monoclinic KCuZrTe3 (P2_1/m); DFT-r2SCAN; lattice contribution to the thermal conductivity at 300 K, maximized over direction (Boltzmann equation, r2SCAN functional): 1.32 W/m·K
hexagonal InTe (P6_3/mmc); r2SCAN+rVV10; lattice contribution to the thermal conductivity at 300 K, maximized over direction (Boltzmann equation, r2SCAN functional): 7.75 W/m·K
monoclinic LaPr3Ga4O12 (Pm); DFT-r2SCAN; lattice contribution to the thermal conductivity at 300 K, maximized over direction (Boltzmann equation, r2SCAN functional): 6.17 W/m·K
α-B6O; DFT-r2SCAN; lattice contribution to the thermal conductivity at 300 K, maximized over direction (Boltzmann equation, r2SCAN functional): 269.16 W/m·K
tetragonal KSn (I4_1/acd); DFT-r2SCAN; lattice contribution to the thermal conductivity at 300 K, maximized over direction (Boltzmann equation, r2SCAN functional): 0.40 W/m·K
GaAl2P3 (Cc); DFT-r2SCAN; lattice contribution to the thermal conductivity at 300 K, maximized over direction (Boltzmann equation, r2SCAN functional): 39.93 W/m·K
Mg2Ge2As3P (C2); DFT-r2SCAN; lattice contribution to the thermal conductivity at 300 K, maximized over direction (Boltzmann equation, r2SCAN functional): 15.39 W/m·K; average LTC at 300 K excluding isotope scattering, from r2SCAN Boltzmann transport calculations: 14.57 W/m·K; r2SCAN BTE 4ph share of heat-carrying phonon scattering at T = 300 K: 7.5 %; Λ at κ_cum/κ_L = 0.5 (r2SCAN phonon BTE, 300 K): 179.6 nm; r2SCAN-BTE κ_l ∥ a at 300 K: 15.18 W/m·K; κ_L along b at 300 K (r2SCAN, phonon BTE): 13.92 W/m·K
chalcopyrite ZnSiP2, temperature: 300; DFT-r2SCAN; lattice contribution to the thermal conductivity at 300 K, maximized over direction (Boltzmann equation, r2SCAN functional): 27.91 W/m·K; average LTC at 300 K excluding isotope scattering, from r2SCAN Boltzmann transport calculations: 28.69 W/m·K; r2SCAN BTE 4ph share of heat-carrying phonon scattering at T = 300 K: 5.9 %; Λ at κ_cum/κ_L = 0.5 (r2SCAN phonon BTE, 300 K): 518.2 nm; r2SCAN-BTE κ_l ∥ a at 300 K: 27.64 W/m·K; κ_L along b at 300 K (r2SCAN, phonon BTE): 27.64 W/m·K
spinel CdAl2S4 (Fd-3m); DFT-r2SCAN; lattice contribution to the thermal conductivity at 300 K, maximized over direction (Boltzmann equation, r2SCAN functional): 7.33 W/m·K
Sr2Bi2S5 (P-3m1); r2SCAN+rVV10; lattice contribution to the thermal conductivity at 300 K, maximized over direction (Boltzmann equation, r2SCAN functional): 3.25 W/m·K
Al2Si4O10(O2) (P-1); r2SCAN+rVV10; lattice contribution to the thermal conductivity at 300 K, maximized over direction (Boltzmann equation, r2SCAN functional): 30.89 W/m·K
chalcopyrite LiInSe2; DFT-r2SCAN; lattice contribution to the thermal conductivity at 300 K, maximized over direction (Boltzmann equation, r2SCAN functional): 8.52 W/m·K